Calculated properties

When Ca substituting for La in MgLaPd2Ga in I-4m2 (1 in 5) is calculated with HSE06, the density of states within about 0.4 eV of the Fermi level is 0.447 states/eV per atom.
When a Pb_Al center in PdAl2 in Fm-3m (12.5% Pb-doped) is calculated with r2SCAN (remark: doubtful), the density of states within about 0.4 eV of the Fermi level is 0.371 states/eV per atom.
We ran PBEsol on LaY5Sb4As2 in P1 and found that its density of states within about 0.4 eV of the Fermi level is 0.176 states/eV per atom and its energy of mixing from LaY5Sb6 and LaY5As6 in the C2/m structure is 22.70 meV/atom.
When half-Heusler ZrCoBi is calculated with HSE06, the computed band gap is 1.35 eV.
We ran r²SCAN+SOC on an In_Hg center in Cu2HgSiSTe3 in Cm (1 out of 4) (remark: doubtful: it includes the strain energy of another functional's geometry) and found that its substitution energy is 0.09 eV.
When an In_Sn center in SrCaPd4Sn2 in P-6m2 (1 out of 8) is calculated with SevenNet-l3i5 (machine-learned potential), the substitution energy is 0.32 eV.
When an Ag5Cu2(100) slab in C2/m (4.7 Å thin film) is calculated with PET-OMAD-S (machine-learned potential), the surface energy is 1.28 J/m2.
When a neutral N_i center in MnRhAsO in P4/nmm (32-atom host supercell) is calculated with PBEsol, the density of states within about 0.4 eV of the Fermi level is 0.336 states/eV per atom, the spin polarisation near the Fermi level is 12.37 %, the net spin moment of the cell is 4.355 μB and the largest spin moment on one atom is 3.766 μB.
Measurements on IrSbAs (phase not stated) find a band gap of 0.4 eV (ceramic, thermal gap, approximate, from data up to 800 K, resistivity vs temperature). We ran HSE06 on IrSbAs in P2_1/c and found that its computed band gap is 1.29 eV.
When a Si2GeN4(010) slab in P2_1/m (7.4 Å thin film) is calculated with PBEsol, the computed smallest direct gap is 1.065 eV.
When a Pd6SnSb2(10-10) slab in P-62m (19.3 Å thin film) is calculated with PET-OMat-S (machine-learned potential), the surface energy is 0.92 J/m2.
We ran r2SCAN on a ZrNi2Si(10-10) slab in P6_3/mmc (6.8 Å thin film) and found that its mean distance to the nearest neighbour is 2.395 Å, its distance between the film's outermost nuclei is 5.407 Å and its shortest distance between two atoms is 2.311 Å.
When a neutral Bi_Sc center in ScBi3S6 in P2_1/m (vs. pure elements, 40 atoms/cell) is calculated with r2SCAN, the formation energy is 3.96 eV.
When Zr substituting for Hf in ScHf2B6 in P-31m (1 in 12) is calculated with PBEsol, the density of states within about 0.4 eV of the Fermi level is 0.174 states/eV per atom.
When a Te_Ge center in thortveitite-type Sc2Ge2O7 in C2/m (1 out of 6) is calculated with MS1, the computed widest gap near the Fermi level is 3.621 eV and the computed gap between filled and empty levels is 3.621 eV.
When a LiCrGe2O6(010) slab in C2/c (8.5 Å thin film) is calculated with BEEF-vdW (remark: doubtful: it includes the strain energy of another functional's geometry), the surface energy is 1.49 J/m2.
When Ta5Mo2 in R-3m is calculated with PBEsol, the density of states within about 0.2 eV of the Fermi level is 0.967 states/eV per atom.
We ran Stillinger-Weber (force field) on Cd3Hg2S4Se in I-4m2 and found that its lowest optical phonon at the zone centre (negative if imaginary) is 49.25 cm⁻¹.
When an ultrathin sheet of TiSn2Pt2Se10 in C2/m (layer number N = 1) is calculated with MACE-MPA-0 (machine-learned potential) (remark: doubtful: it includes the strain energy of another functional's geometry), the formation energy is -0.49 eV/atom.
We ran mBEEF on a TaMoN2(11-20) slab in P-3m1 (8.6 Å thin film) and found that its work function is 3.61 eV.
We ran r²SCAN+rVV10 on Pd8Cu2In in C2/m and found that its density of states within about 0.4 eV of the Fermi level is 0.872 states/eV per atom.
We ran r2SCAN on a vanadium dopant on a Hf site (site 1 of 4) in TiHf4NbC6 in P3m1 (1 out of 16) and found that its lattice constant a is 3.215 Å, its lattice constant c is 15.73 Å, its mean distance from the doped site to its 6 nearest neighbours is 2.223 Å and its change in volume per atom is -1.237 %.
When an In_Si center in Hf2Si in I4/mcm (1 out of 8) is calculated with PET-OMat-S (machine-learned potential), the substitution energy is 2.44 eV.
We ran r²SCAN+SOC on a Pd_Ti center in rock-salt TiN (1 out of 27) and found that its density of states within about 0.4 eV of the Fermi level is 0.376 states/eV per atom.
We ran r²SCAN+rVV10 on a neutral V_C center (next to 3 Sc and 3 Y) in YSc3C2S2 in P3m1 (vs. pure elements, 32 atoms/cell) and found that its formation energy is 1.78 eV.
When VSn2 in P6_222 is calculated with HSE06, the net magnetic moment is 0.34 μB/atom.
We ran r2SCAN on a HfPtNiIn(110) slab in F-43m (11.3 Å thin film) and found that its work function is 4.29 eV.
When a neutral O_i center in cristobalite-type PNO in I2_12_12_1 (vs. pure elements, 48 atoms/cell) is calculated with GAM (remark: doubtful: it includes the strain energy of another functional's geometry), the formation energy is 1.53 eV.
When a K2S2O5(010) slab in P2_1/m (12.3 Å thin film) is calculated with SevenNet-l3i5 (machine-learned potential), the surface energy is 0.27 J/m2.
We ran PBEsol on a Sb_Te center in InBiTe in Pnma (1 out of 8) (remark: doubtful) and found that its net spin moment of the cell is 0.328 μB and its largest spin moment on one atom is 0.051 μB.
When a Ca_Sn center in α-Sn in Fd-3m (1 out of 32) is calculated with SOGGA, the density of states within about 0.4 eV of the Fermi level is 0.241 states/eV per atom.
We ran EV93 on a ZrTaN3(100) slab in Pnma (8.6 Å thin film) and found that its computed smallest direct gap is 0.836 eV.